Calculated properties

Within DFT (r2SCAN), Pd9PtSn2 (P4/mmm) is found to have a mean interband ε″ (800–2500 nm) of 53. RhZn2In (I4/mmm) was studied in DFT (r2SCAN), where its mean interband ε″ (800–2500 nm) equals 20. CaNi4SbP2 (P4/mmm) was studied in DFT (r2SCAN), where its mean interband ε″ (800–2500 nm) equals 23. Ta5Ga2Sn (Fmmm) was studied in DFT (r2SCAN), where its mean interband ε″ (800–2500 nm) equals 32. La3NiGa10 (Pmmm) was studied in DFT (r2SCAN), where its mean interband ε″ (800–2500 nm) equals 33. Within DFT (r2SCAN), Ca3Au2Ge3 (Cmcm) is found to have a mean interband ε″ (800–2500 nm) of 17. Within DFT (r2SCAN), MnCu4 (I4/m) is found to have a mean interband ε″ (800–2500 nm) of 10. Cu2Au5Ga (I4/mmm) was studied in DFT (r2SCAN), where its mean interband ε″ (800–2500 nm) equals 40.